{"compound": "I4/mcm CuAl2(101) on Fddd TiGe2(111)", "method": "r²SCAN+rVV10", "work of separation [J/m²]": 2.40, "shortest distance across [Å]": 2.51, "contact potential [eV]": 0.14}